Task: estimate the RPBE//rev-vdW-DF2 result for the reaction Ru(acac)2(CO)2* → Ru(acac)(CO)2* + acac* on Ru(0001) (acac: acetylacetonate) (remark: this method puts whole depositions too far uphill).
Answer: reaction energy at infinite separation of the adsorbed species -0.88 eV

Q: What does DFT-r2SCAN give for a threefold-coordinated N with a dangling bond (bonded to three Ga) near SiO$_{2}$/Al$_{0.25}$Ga$_{0.75}$N interfaces on polar Al$_{0.25}$Ga$_{0.75}$N faces (1.1 Å into the Al0.25Ga0.75N from interface 2, the N face, (000-1), of Al0.25Ga0.75N against SiO2) (remark: one site in one model; the defect moves or rebonds away from this site; not converged with the cell's size; the same calculation in HSE06 failed its lab check on Si and SiC)?
A: The Hubbard U of the defect level, U_eff, with q = 0 as the middle charge state is 2.12 eV.

Q: What does LC-ωPBE-D3(BJ)/SMD//B3LYP-D4 give for the aqueous oxidation of the Ge-Sn bond of GeF3-SnH3 (a cluster model of GeSn) by H2O2 (3 further explicit waters, etchant at 1 mol/L, multistep oxidation) (remark: this method missed its lab check)?
A: The ΔG(separated reactants → reactant complex) at 25 °C is 30.8 kJ mol⁻¹, the free energy ΔG of the first reaction intermediate (scissile bond intact) relative to the separate reactants at 25 °C is 32.9 kJ mol⁻¹, the Gibbs energy of the second transition state relative to the separated reactants (Ge-O forms and Sn-O breaks, 25 °C) is 38.7 kJ/mol, the Gibbs free energy of the second intermediate (adduct) relative to the separated reactants at 25 °C is 34.2 kJ mol⁻¹, the Gibbs energy of the third transition state relative to the separated reactants (Sn-O forms, Ge-Sn breaks and Ge-O breaks, 25 °C) is 92.1 kJ/mol and the Gibbs energy of the third intermediate relative to the separated reactants (with the bond broken and nothing in its place, 25 °C) is 42.7 kJ/mol.

Q: What does r2SCAN on HSE06 geometries give for a germanium-for-nitrogen substitution in GaN (gallium(III) nitride) (charge +1, spin 1, about C3v symmetry, nucleus: N with 4 Ga at 1.92 to 1.97 Å, 3.24 Å from the atom with the most spin, mean of 6 alike)?
A: The quadrupolar coupling constant C$_{Q}$ for nitrogen-14 is 0.36 MHz and the N↑ − N↓ in the atom's Voronoi cell is 0.088 electrons.

Q: What does CCSD(T)//ωB97X-D3(BJ) give for gaseous BOBr (name: bromooxoboron) (remark: not checked against measurements)?
A: The IE_v is 12.24 eV, the adiabatic ionization potential is 12.17 eV, the adiabatic electron affinity is 0.41 eV and the vertical detachment energy of the anion is 2.06 eV.

Task: estimate the rev-vdW-DF2 result for an ordered monolayer of the carboxylic acid C12H22O2 (R-COOH → RCOO* + ½ H2, R = undec-10-enyl) on bare Cu(111) (3.64 molecules per nm², 1 per cell) (remark: this kind of calculation missed its lab check; such changes were mostly too negative).
Answer: work function change upon coating -0.67 eV

Q: What does ωB97M-V/C-PCM//B3LYP-D4 give for the aqueous cleavage of the Zr-N bond of ZrF3-NHZr(OH)3 (a cluster model of the oxidised surface of a nitride of Zr) by HCl (3 further explicit waters, etchant at 1 mol/L, its parts already together, a path on which the metal first binds the new group) (remark: this method missed its lab check; the change with temperature is unreliable; the metal has fewer neighbors than in many solids, so may react far more easily than its film; the metal may hold too few waters; ωB97M-V's barriers on metals are below measured ones; forms with a further bridge, which can be much lower, were left out)?
A: The log₁₀(k$_{TST}$/s⁻¹) per bond (80 °C, [preassociated etchant] = 1 M) is 1.7.

Q: What does HSE06-D3//r2SCAN+rVV10 give for octafluorocyclobutane adsorbed on amorphous Si3N4 with 4.3 NH2 and 4.3 NH per nm² (coverage 0.86 per nm², intact) (remark: not checked against measurements; one small patch, and a learned potential made the glass; the surface is metastable, as it has a lower form)?
A: The adsorption energy, defined as E(adsorbate/surface) − E(surface) − E(free adsorbate) is -0.37 eV.

Q: What does HSE06 on r2SCAN geometries give for Al$_{2}$O$_{3}$ (aluminium oxide) (space group R$\bar{3}$c) (corundum-type structure, in compression along [10-10], other stresses relaxed) (remark: past the first instability in r2SCAN; on a coarse k-mesh that may miss the band edges)?
A: The bandgap at the r2SCAN peak stress is 3.25 eV.

Task: estimate the r2SCAN-D4//ωB97X-D3(BJ) result for gaseous CH2OH (name: hydroxymethyl radical) (remark: not checked against measurements; the ion is at best metastable).
Answer: vertical detachment energy of the anion 0.40 eV

Task: estimate the rev-vdW-DF2//r2SCAN+rVV10 result for the etch step *W + *F → WF(g) (the W is an adatom, and takes F from the terrace) on W(110) with 0.9 F per nm² on its terrace (1.13 nm² cell) (remark: not checked against measurements).
Answer: energy of reaction forming the adsorbed product, lowest-energy structure found -0.63 eV

Task: estimate the DFT-HSE06 result for a defect pair of an aluminum-for-zirconium substitution and the oxygen vacancy in HfZrO$_{4}$ (HZO) (space group Pc) (polar orthorhombic phase, Hf and Zr in alternate (001) planes, charge +2, spin 1/2, on the O site with 2 Hf and 2 Zr at a mean 2.19 Å, about C1 symmetry, nucleus: Hf with 7 O at 2.02 to 2.34 Å, 2.34 Å from the atom with the most spin) (remark: the isotropic part lacks core polarization).
Answer: ¹⁷⁷Hf HFC principal value A$_{ii}$ (lowest in magnitude) -7.25 MHz, intermediate-magnitude principal value of the ¹⁷⁷Hf hyperfine tensor -7.76 MHz and principal component of A(¹⁷⁷Hf) with the largest absolute value -8.17 MHz

Task: estimate the PBE0-D3(BJ)//ωB97X-D3(BJ) result for the gas-phase dissociative ionization e⁻ + La(iPrCp)3 → La(iPrCp)2 + iPrCp⁺ (rearranged) + 2 e⁻ (remark: not checked against measurements).
Answer: thermodynamic threshold energy at 0 K 11.12 eV

Task: estimate the optB88-vdW//rev-vdW-DF2 result for the reaction Rh(EtCp)(cod)(g) + 30 H2O(g) → Rh(s) + 15 CO2(g) + 81/2 H2(g) (cod: 1,5-cyclooctadiene) (remark: this method missed its lab check, putting depositions too far uphill).
Answer: reaction energy (electronic) 13.09 eV, ΔG$_{rxn}$ (200 °C, each gas at 1 bar) -6.88 eV, ΔG$_{rxn}$ (300 °C, each gas at 1 bar) -9.54 eV and ΔG$_{rxn}$ (400 °C, each gas at 1 bar) -12.31 eV

Q: What does ωB97M-V/SMD//B3LYP-D4 with no outer waters give for the aqueous equilibrium [CeF2(H2O)6]⁺ + F⁻ ⇌ [CeF3(H2O)3] + 3 H2O (remark: this method missed its lab check; the method's mean absolute error on like measurements is 8.1 log units)?
A: The binding constant expressed as log10 K at 25 °C is 13.3 and the standard Gibbs energy of reaction (Δ$_{r}$G°) at 25 °C is -76.2 kJ mol⁻¹.

Q: What does DFT-r2SCAN give for an O atom (bonded to 3 In and 1 Zn; 3.21 Å from the defect) at interstitial H (charge -1; as H on metal; nearest metals Zn at 1.7 Å, In at 2.3 Å, In at 2.4 Å, In at 2.5 Å and In at 3.0 Å) in In-Ga-Zn oxide (amorphous, 4:1:1 metal atomic ratio) (remark: not checked against measurements; a learned potential made the glass; usually not the lowest form at this charge; includes a lasting rearrangement of the glass; without the cell's charged background, about 0.2 eV higher per unit of positive charge; with the core hole its sign may differ)?
A: The O 1s binding energy shift without final-state effects, relative to the O average in the defect-free film is 0.10 eV and the initial-state ΔBE(O 1s) vs. the same atom without the defect is -0.18 eV.